LAK on r2SCAN geometries predicts that an O vacancy with one H 4.1 Å away (charge 0; as H on metal; the missing O was bonded to 1 In, 1 Ga and 1 Zn; the metals nearest to the vacant site are In at 2.2 Å, Zn at 2.3 Å, In at 2.5 Å, Zn at 2.5 Å and Zn at 3.2 Å) in a-InGaZnO$_4$ obtained at a quenching rate of 3 K ps⁻¹ (remark: not checked against measurements; a learned potential made the glass; the structure isn't a minimum in HSE06; it may ionize in a larger cell; this form is never the stable one in HSE06) has an RMS field spread σ$_B$ of the whole In, Ga and H EPR hyperfine pattern about its center of gravity of 236.0 mT, an overall ESR hyperfine broadening from In, Ga and H nuclei (standard deviation σ, single dominant nucleus excluded) of 64.9 mT and a PR_spin (fraction of cell, ≈170 atoms) of 0.079. DFT-HSE06 gives Y on Hf's site next to a vacancy of O in HfSiO4 [I41/amd] (in its lowest form at each charge) (remark: the pair may not be bound; the supercell may bias an open shell's anisotropy; not checked against measurements) a gradient of formation energy against tensile biaxial strain, (001) plane, charge -2, p-type limit (E$_F$ at VBM) of -75 meV/%, a strain derivative of the defect formation energy for uniaxial stress along [100] (tensile strain positive), charge state -2, E$_F$ at the VBM, minimum over defect orientations of -73 meV/% and an upper limit over orientations of the formation energy vs. tensile strain slope, uniaxial stress along [100], charge -2, Fermi energy at the valence band edge of 2 meV/%. BEEF-vdW + harmonic transition-state theory on rescaled rev-vdW-DF2 geometries and vibrations gives inward diffusion of S at the Mo(111) surface (1.9 S atoms/nm², from its most stable site on the surface to that 2.15 to 4.3 Å deep) (remark: not checked against measurements; the saddle leads to a state with a displaced host atom) a base-10 logarithm of the rate constant in s⁻¹ at 200 °C of -57.7, a base-10 logarithm of the rate constant in s⁻¹ at 300 °C of -45.5 and a base-10 logarithm of the rate constant in s⁻¹ at 400 °C of -37.0. PBEsol on HSE06 geometries gives H at an interstitial site paired with a B substitutional on C in β-silicon carbide (3C polytype, charge +1, spin 1/2, about C2v symmetry, nucleus: Si with 1 H at 1.72 Å, 3 C at 1.84 to 1.89 Å and 1 B at 2.03 Å, 2.03 Å from the atom with the most spin, mean of 2 alike) (remark: probably depends on the cell's size) a site spin magnetisation (Voronoi-cell integration) of 0.004 electrons. PBEsol on HSE06 geometries gives Ni at an interstitial site paired with substitutional B in c-silicon (charge 0, spin 1/2, about Cs symmetry, nucleus: Si with 4 Si at 2.35 to 2.37 Å, 4.68 Å from the atom with the most spin) (remark: another electronic state than HSE06's; the isotropic part lacks core polarization) a ²⁹Si Fermi contact term of -0.11 MHz and an axial component b of the ²⁹Si hyperfine tensor (A∥ = a + 2b) of -1.50 MHz. DFT-r2SCAN gives the O atom (of those within 4 Å) whose 1s level changes most at an O vacancy holding one H (charge +1) in a-In–Ga–Zn–O with cation ratio In:Ga:Zn = 1:1:2 (remark: such values missed their lab check; a learned potential made the glass; some sites include a lasting rearrangement of the glass) a ¹⁷O C_Q magnitude (mean of the 3 sites with 1 In and 2 Ga neighbors) of 5.60 MHz and a mean magnitude of the nuclear quadrupole coupling constant C_Q of ¹⁷O over the 5 sites bonded to 1 In, 1 Ga and 2 Zn of 2.79 MHz. RPBE//rev-vdW-DF2 gives the surface reaction SiBrCl$_3$(a) → SiBrCl$_2$(a) + Cl(a) on the Si termination of HfSi(210) (unit cell axes b < c < a) (remark: not checked against measurements) a ΔE$_{rxn}$ (species adsorbed separately) of -1.89 eV. PBEsol on HSE06 geometries gives a W substitutional on Hf paired with a Si substitutional on Hf in m-hafnium oxide (charge 0, spin 1, about C1 symmetry, nucleus: Hf with 7 O at 2.07 to 2.30 Å, 3.33 Å from the atom with the most spin) (remark: hardly checked against measurements for such a metal; the isotropic part lacks core polarization) an isotropic hyperfine coupling constant of ¹⁷⁷Hf of 15.3 MHz and a dipolar ¹⁷⁷Hf hyperfine coupling constant T (A∥ = a$_{iso}$ + 2T) of 0.52 MHz. HSE06 on r2SCAN geometries gives an O atom (bonded to 2 In and 2 Zn; 2.65 Å from the defect) at an O vacancy with one H 2.7 Å away (charge -1; as H on metal; the missing O was bonded to 1 In and 3 Zn; the metals nearest to the vacant site are Zn at 1.6 Å, Zn at 1.8 Å, In at 2.0 Å, Zn at 2.2 Å and Zn at 3.1 Å) in a-In–Ga–Zn–O with cation ratio In:Ga:Zn = 5:1:6 (remark: such values missed their lab check; a learned potential made the glass; it may ionize in a larger cell; metals trap two of the electrons, and in HSE06 such forms are almost never as stable as charge +1) a ¹⁷O QCC (C_Q) of 2.09 MHz. r2SCAN with HSE06 band edges predicts that Al at an interstitial site in hexagonal lanthanum oxide [P-3m1] (remark: a lower state may be missing; a further charge may be stable) has a minimum stable charge q$_{min}$ of -1 e. transition-state theory with Eckart tunneling on CCSD(T)//ωB97X-D3(BJ) predicts that WH$_2$Br$_3$ + SiH$_4$ → WH$_3$Br$_2$ + SiH$_3$Br (gas-phase ligand exchange) (remark: not checked against measurements; strong spin-orbit coupling is left out; its basis overbinds saddles with such heavy atoms, so the barrier is probably too low) has a log10 of the high-pressure-limit rate constant (cm³ molecule⁻¹ s⁻¹) at 100 °C of -23.0, a log10 of the high-pressure-limit rate constant (cm³ molecule⁻¹ s⁻¹) at 200 °C of -21.1, a log10 of the high-pressure-limit rate constant (cm³ molecule⁻¹ s⁻¹) at 300 °C of -19.8 and a log10 of the high-pressure-limit rate constant (cm³ molecule⁻¹ s⁻¹) at 400 °C of -18.9. DFT-r2SCAN predicts that an O atom (bonded to 2 In and 1 Ga; 2.96 Å from the defect) at an O vacancy (charge 0; the missing O was bonded to 2 In and 1 Zn; nearest metals In at 2.0 Å, Zn at 2.3 Å, In at 2.6 Å, Zn at 2.6 Å and In at 3.0 Å) in a-In–Ga–Zn–O with cation ratio In:Ga:Zn = 2:1:3 (remark: not checked against measurements; a learned potential made the glass; it may ionize in a larger cell; with the core hole its sign may differ) has an initial-state contribution to the O 1s binding energy shift from the average over O atoms in the defect-free film of -0.26 eV and a ΔE$_B$(O 1s, initial state) with respect to the same site in the defect-free cell of 0.12 eV. binary-encounter-Bethe (BEB) theory on G0W0 levels//ωB97X-D3(BJ) predicts that gaseous CrOCl4 (name: tetrachlorooxochromium) (remark: not checked against measurements; spin-contaminated) has an electron-impact ionisation rate coefficient for Maxwellian electrons at kT = 2 eV of 2.9e-16 m³/s, an electron-impact ionisation rate coefficient for Maxwellian electrons at kT = 3 eV of 2.9e-15 m³/s, an electron-impact ionisation rate coefficient for Maxwellian electrons at kT = 5 eV of 2.2e-14 m³/s and an electron-impact ionisation rate coefficient for Maxwellian electrons at kT = 10 eV of 1.2e-13 m³/s. G0W0@ωB97X-D3(BJ)//ωB97X-D3(BJ) gives gaseous SiBr(NMe2)2 (name: bromobis(dimethylamido)silicon) (remark: not checked against measurements) an ionisation energy of occupied level 19, counted from the highest, degenerate levels grouped of 20.5 eV, an ionisation energy of occupied level 20, counted from the highest, degenerate levels grouped of 21.1 eV, an ionisation energy of occupied level 21, counted from the highest, degenerate levels grouped of 23.1 eV, an ionisation energy of occupied level 22, counted from the highest, degenerate levels grouped of 23.5 eV, an ionisation energy of occupied level 23, counted from the highest, degenerate levels grouped of 27.8 eV and an ionisation energy of occupied level 24, counted from the highest, degenerate levels grouped of 28.2 eV. RPBE at r2SCAN's lattice gives a Sr substitutional on Zr paired with a N substitutional on O in monoclinic zirconia [P2$_1$/c] (charge state -1, 3-fold coordinated O site, C1 symmetry) a N–O bond length at the defect of 1.526 Å. harmonic transition-state theory on optB88-vdW//rev-vdW-DF2 gives Mo(CO)₆* splitting into Mo(CO)₅* and CO* on the (112) facet of tetragonal MoSi₂, Si-terminated, with 3.6 N(CH₃)₂ per nm² preadsorbed (1.65 nm² of surface per periodic cell) (remark: the same calculation in rev-vdW-DF2 missed its lab check on clean surfaces' barriers; may be too fast, as any rise to the separated fragments isn't counted) a base-10 logarithm of the forward reaction rate constant in s⁻¹ at 200 °C of -8.6, a base-10 logarithm of the forward reaction rate constant in s⁻¹ at 300 °C of -5.5, a base-10 logarithm of the forward reaction rate constant in s⁻¹ at 400 °C of -3.3 and a log10(s$_r$) at 300 °C, with s$_r$ the reactive sticking coefficient without blocking by the layer of -17.2. DFT-r2SCAN gives H at an interstitial site paired with a P substitutional on Si in zircon (ZrSiO$_4$) (charge -2, C1 symmetry, local vibrational mode: the highest of 2, mainly a stretch of P-H) (remark: the structure may be metastable in r2SCAN) a 1D anharmonic fundamental frequency along this mode of 2477 cm-1, an anharmonic first-overtone frequency of 4886 cm-1, an anharmonic fundamental wavenumber with deuterium substituted for hydrogen of 1793 cm-1, an anharmonic H/D frequency ratio of 1.382 and a (ν$_{anh}$ − ν$_{harm}$)/ν$_{harm}$ of -2.9 %. HSE06 ΔSCF on r2SCAN geometries gives a Ga atom (with a share of the trapped electrons; neighbours O at 1.94, 1.94 and 2.02 Å; nearest metal Zn at 2.43 Å; 1.6 Å from the defect) at an O vacancy holding one H (charge -1; as H on metal; the missing O was bonded to 1 Ga and 2 Zn; nearest metals Zn at 1.5 Å, Ga at 1.6 Å, Zn at 1.9 Å, Ga at 3.2 Å and Zn at 3.2 Å) in a-GaZnO (Ga:Zn = 1:2) (remark: not checked against measurements; a learned potential made the glass; metals trap two of the electrons, and in HSE06 such forms are almost never as stable as charge +1; without the cell's charged background, about 0.2 eV higher per unit of positive charge) a Ga 2p BE shift vs. mean Ga BE of the defect-free film of -0.67 eV. PBE0-D3(BJ)/SMD//B3LYP-D4 predicts that hydrolytic Si–N scission by the acid H$_3$O⁺(aq) in a SiF$_3$-N(SiH$_3$)$_2$ cluster representing silicon nitride (no extra explicit waters, [etchant] = 1 mol/L, by an associative mechanism) (remark: this method missed its lab check; with so few waters the separated reactants lie too high, so the etchant seems too reactive) has a relative Gibbs energy of the pre-reactive complex (25 °C, separated reactants as zero) of 27.5 kJ mol⁻¹, a G(TS1) − G(separated reactants) for Si–O formation at 25 °C of 49.0 kJ mol⁻¹, a relative Gibbs energy of the intermediate adduct (25 °C, separated reactants taken as zero) of 18.4 kJ mol⁻¹, a Gibbs free energy of TS2 (Si–N bond cleavage with H transfer) relative to the separated reactants at 25 °C of 95.1 kJ mol⁻¹ and a Gibbs free energy change from the separated reactants to the product complex at 25 °C of -47.1 kJ mol⁻¹. HSE06-D3(BJ)//r2SCAN+rVV10 with a CCSD(T) cluster correction predicts that the etch step (*O)SiF2(CH3) + HCl(g) → *OH + SiClF2(CH3)(g) (HCl breaking the last Si-O back bond) on α-cristobalite SiO2(101) with 4.9 single silanols per nm² (1.63 nm² cell) (remark: r2SCAN+rVV10 missed its lab check on barriers) has a ΔE‡ relative to the adsorbed reactants of 1.42 eV, a transition-state energy relative to the separated reactants of 1.08 eV, a reverse barrier height measured from the adsorbed product state of 0.82 eV and an overall energy barrier (largest increase from any state to a subsequent one, including desorption) of 1.42 eV. harmonic transition-state theory on optB88-vdW//rev-vdW-DF2 predicts that the reaction (EtCp)* + O* → cyclo[C(CH2CH2)CHCHCHCH]* + OH* on Ir(100) (remark: the same calculation in rev-vdW-DF2 missed its lab check on barriers) has a log10 of the forward rate constant in s⁻¹ at 200 °C, per site at unit coverages of 2.5, a log10 of the forward rate constant in s⁻¹ at 300 °C, per site at unit coverages of 4.1, a log10 of the forward rate constant in s⁻¹ at 400 °C, per site at unit coverages of 5.2 and a log10 of the reverse rate coefficient in s⁻¹ per surface site at 300 °C, for unit coverages of the reacting species of 1.4. r2SCAN ΔSCF on r2SCAN+rVV10 geometries predicts that a Hf atom (bonded to 4 Cl, and to 2 O of the surface) of intact adsorbed HfCl4 on wurtzite (B4) ZnO with a bare (10-10) surface (adsorption density 0.75 nm⁻²) (remark: not checked against measurements; less sure, as electrons probably drifted into a level that the hole pulls down; less sure for a transition metal in a compound) has a Hf 4f7/2 BE shift from Hf with 4 bonded Cl neighbors in HfCl$_4$ vapor of -1.57 eV and a final-state term of ΔBE(Hf 4f7/2) vs. gas-phase HfCl$_4$ (reference Hf bonded to 4 Cl) of -1.45 eV. PBEsol on HSE06 geometries gives a Sn substitutional on Ga paired with a N substitutional on As in zinc-blende gallium arsenide (charge 0, spin 1/2, about C3v symmetry, nucleus: Ga with 1 N at 2.03 Å and 3 As at 2.47 to 2.52 Å, 2.03 Å from the atom with the most spin, mean of 3 alike) (remark: a mean over unlike nuclei or directions) a site spin magnetisation (Voronoi-cell integration) of 0.020 electrons. ωB97M-V/SMD//B3LYP-D4 gives the first transition state in the aqueous cleavage of the Si-N bond of Si(OH)3-NHSiH3 (a cluster model of silicon nitride) by HF (1 further explicit water, etchant at 1 mol/L, associative path; at this point: Si-F forms) a WBI of the Si–N bond to the leaving group of 0.52, an IAO partial charge of the central Si of 1.91 e, an IAO charge q(N) of the leaving atom of -0.96 e and a Wiberg bond order (WBO) of the forming silicon–fluorine bond of 0.17. r2SCAN+rVV10 gives polar o-Hf$_{0.5}$Zr$_{0.5}$O$_2$ with 3.12% of the cations replaced by Ba and 1.56% of the O sites left vacant as compensation (epitaxially strained to the (111) plane of the polar phase at -3% biaxial strain, in its own lowest-energy orientation, single Zr$_{16}$Hf$_{15}$BaO$_{63}$ SQS) (remark: not checked against measurements) a total energy relative to the ferroelectric orthorhombic (Pca2_1) film of 0.0 meV per formula unit. RPBE//rev-vdW-DF2 predicts that the dissociation of adsorbed CH$_3$OH into adsorbed CH$_3$O and H on CO-precovered Ru(10-15) (8.9 CO per nm²) (slab cell with a surface area of 1.35 nm²) (remark: the layer rearranges into a higher form than its reference, and a lower one may exist; the search may have missed a lower arrangement of the layer) has an E$_a$,rev (from separately adsorbed products) of 1.02 eV and a difference in gas-referenced transition-state energy between the covered and clean surfaces (covered − clean) of 0.71 eV. transition-state theory on r2SCAN+rVV10 gives the reaction N-H* + FeCp2 → N-Fe(C5H5)* + CpH (first ligand exchange) on β-Si$_3$N$_4$(0001) bearing 6.0 NH$_2$ groups and 6.0 NH groups per nm² (in-plane supercell area 1.50 nm²) (remark: this method missed its lab check on barriers; a spin crossing wasn't calculated; its electronic state is in doubt) a log10(k/s⁻¹) from the adsorbed state at 100 °C of -22.8, a log10(k/s⁻¹) from the adsorbed state at 200 °C of -15.1, a log10(k/s⁻¹) from the adsorbed state at 300 °C of -10.1 and a log10(k/s⁻¹) from the adsorbed state at 400 °C of -6.6. rev-vdW-DF2 gives the reaction Sc(MeCp)* → Sc* + (MeCp)* on Sc/Si-terminated ScSi(010) (axes c < a < b) (remark: this method missed its lab check; the saddle has no imaginary mode on a rigid slab; DFT didn't follow the whole path) an activation energy (E$_a$) relative to the adsorbed reactant state of 1.05 eV. PBEsol ΔSCF on HSE06 geometries predicts that an O atom (bonded to 2 Hf at 1.89 to 2.06 Å with an angle of 132°; 3.4 Å from the defect's centre; 3.2 Å into the amorphous HfO2 from the SiO2/HfO2 interface nearest the channel's lower face) at interstitial H (charge -1; 3.7 Å into the amorphous HfO2 from the SiO2/HfO2 interface nearest the channel's lower face) in a stack of Si(110)/SiO$_2$/HfO$_2$ stack (remark: atoms' shifts narrowly missed their lab check; one small model of the interface; includes a wider rearrangement of the stack) has an O 1s core-level shift relative to the same atom in the defect-free structure of -0.04 eV, an O 1s chemical shift due to initial-state effects, relative to the same atom in the defect-free system of 0.05 eV and a final-state component of the O 1s CLS vs. the same atom in the defect-free cell of -0.09 eV. DFT-r2SCAN predicts that H at an interstitial site paired with a W monovacancy in 2H-tungsten diselenide (2H polytype, at the measured lattice, charge -2, Cs but nearly C2v symmetry, atom: the defect's H, with 2 W as neighbours) has an angle between two H–W bonds at the central hydrogen atom of 118 degrees. DFT-r2SCAN predicts that an O atom (bonded to 3 In and 1 Ga; 3.44 Å from the defect) at interstitial H (charge -1; as a hydroxyl; nearest metals In at 2.6 Å, In at 2.6 Å, In at 2.8 Å, In at 2.9 Å and In at 3.3 Å) in a-InGaO (In:Ga = 2:1) (remark: such values missed their lab check; a learned potential made the glass; metals trap two of the electrons, and in HSE06 such forms are almost never as stable as charge +1) has a ¹⁷O QCC (C_Q) of 2.80 MHz and an EFG asymmetry parameter η of 0.13. RPBE ΔSCF on r2SCAN+rVV10 geometries predicts that an S atom (bonded to 4 Ta of the surface) of reacted H2S (split into S (on Ta) and 2 × H (on Ta)) on pristine Ta(110) (adsorption density 0.81 nm⁻²) (remark: other products may be lower) has a S 2p3/2 BE (vs. E$_F$, one-point calibration to experiment) of 161.55 eV.